LAK predicts that the (112̄0) face of layered lithium cobaltate in R3̄m (8.4 Å thick layer) (remark: doubtful: it includes the strain energy of another functional's geometry) has a surface energy of 2.62 J/m2.
SevenNet-l3i5 (machine-learned potential) predicts that the (110) face of rutile (titanium(IV) oxide) (13.0 Å thick layer) has a surface energy of 0.35 J/m2. Experiment gives TiO2 (rutile, P42/mnm) a mean surface energy of 2.2 J/m² (anhydrous surface).
PET-MAD-S 1.6 (machine-learned potential) predicts that the (112̄0) face of trigonal InBP₂ in P3m1 (3.7 Å thick layer) has a surface energy of 0.20 J/m2.
revTPSS gives the (010) surface of Ga2AlAs3 in Imm2 (6.1 Å film) (remark: doubtful: it includes the strain energy of another functional's geometry) a surface energy of 0.64 J/m2.
LDA predicts that the (010) surface of Sn3SeTe2 in C2/m (6.6 Å film) has a surface energy of 0.58 J/m2.
LDA predicts that the (001) face of tetragonal PdAu₂ in I4/mmm (11.8 Å thick layer) has a surface energy of 1.47 J/m2.
vdW-DF-C09 predicts that the (112̄0) face of rhombohedral ordered Ga₀.₆Al₀.₄As in R3m (8.1 Å thick layer) (remark: doubtful: it includes the strain energy of another functional's geometry) has a surface energy of 0.86 J/m2.
PBEsol gives the (100) face of orthorhombic VNbSe₄ in Cmmm (8.7 Å thick layer) a surface energy of 0.37 J/m2.
LDA predicts that the (100) surface of NbMo2 in Fmmm (6.3 Å film) (remark: doubtful: it includes the strain energy of another functional's geometry) has a surface energy of 3.64 J/m2.
PBE gives the (100) face of orthorhombic AuSn₂ in Pbca (6.9 Å thick layer) (remark: doubtful: it includes the strain energy of another functional's geometry) a surface energy of 0.56 J/m2.
PBEsol gives the (100) face of tetragonal BaAl₂Te₄ in I422 (16.9 Å thick layer) a surface energy of 0.22 J/m2.
PBE predicts that the (110) face of tetragonal ordered Sc₀.₆In₀.₄N in I4/mmm (9.2 Å thick layer) has a surface energy of 0.91 J/m2.
PBEsol predicts that the (112̄0) face of rhombohedral GaAlO₃ in R3m (9.2 Å thick layer) has a surface energy of 1.54 J/m2.
MACE-MPA-0 (machine-learned potential) predicts that the (010) face of orthorhombic Co₉Cu in Amm2 (12.5 Å thick layer) has a surface energy of 2.65 J/m2.
PBE predicts that the (112̄0) face of rhombohedral ZrTaC₂ in R3̄m (9.6 Å thick layer) (remark: doubtful: it includes the strain energy of another functional's geometry) has a surface energy of 3.35 J/m2.
LDA predicts that the (010) face of orthorhombic CoNiGe₂ in Pmn2₁ (16.0 Å thick layer) (remark: doubtful: it includes the strain energy of another functional's geometry) has a surface energy of 2.65 J/m2.
PET-MAD-S 1.6 (machine-learned potential) predicts that the (112̄0) face of rhombohedral MgPbSSe in R3m (8.1 Å thick layer) has a surface energy of 0.41 J/m2.
r2SCAN+rVV10 gives the (101̄0) face of hcp elemental cadmium (15.2 Å thick layer) (remark: doubtful: it includes the strain energy of another functional's geometry) a surface energy of 0.64 J/m2. In experiments on Cd (phase not stated), the mean surface energy is 0.67 J/m² (573 K).
PBEsol predicts that the (110) face of tetragonal ScTaMnCo in P4mm (10.8 Å thick layer) (remark: doubtful) has a surface energy of 2.46 J/m2.
PBE gives the (001) face of ε-Ag₃Sn in Pmmn (15.8 Å thick layer) a surface energy of 0.56 J/m2.
PET-OMAD-S (machine-learned potential) gives the (11-20) surface of Sn2SbCl in R-3m (6.7 Å film) a surface energy of 0.51 J/m2.
PBE predicts that the (112̄0) face of hexagonal AuAg in P6̄m2 (8.8 Å thick layer) has a surface energy of 0.85 J/m2.
PET-OMat-S (machine-learned potential) gives the (112̄0) face of rhombohedral ZnSnAsSb in R3m (10.6 Å thick layer) a surface energy of 0.42 J/m2.
PBE predicts that the (110) face of orthorhombic TiSnS₄ in Imma (10.2 Å thick layer) has a surface energy of 0.22 J/m2.
PBE predicts that the (110) face of chalcopyrite Ga₀.₅Al₀.₅P (9.6 Å thick layer) has a surface energy of 0.83 J/m2.
PBEsol predicts that the (100) face of orthorhombic ordered W₀.₅Mo₀.₅ in Cmmm (6.3 Å thick layer) has a surface energy of 3.95 J/m2.
PBE predicts that the (010) face of orthorhombic PtPdSi₂ in Pmc2₁ (6.1 Å thick layer) has a surface energy of 1.83 J/m2.
LDA gives the (100) surface of Cu3Sn in Pmmn (4.3 Å film) (remark: doubtful: it includes the strain energy of another functional's geometry) a surface energy of 1.54 J/m2.
MACE-MPA-0 (machine-learned potential) gives the (010) face of orthorhombic PdAuIn₄Sb₄ in C222 (11.8 Å thick layer) a surface energy of 0.30 J/m2.
PBEsol predicts that the (110) face of tetragonal GaTaO₄ (gallium orthotantalate) in I4₁/amd (4.5 Å thick layer) has a surface energy of 0.96 J/m2.
EAM (force field) predicts that the (111) face of cubic Fe (elemental iron) in Fm3̄m (5.9 Å thick layer) has a surface energy of 1.43 J/m2. When Fe (phase not stated) is measured, the mean surface energy is 2 J/m² (at elevated temperature).
PBE predicts that the (001) face of orthorhombic NbCrP in Pnma (3.7 Å thick layer) has a surface energy of 2.36 J/m2.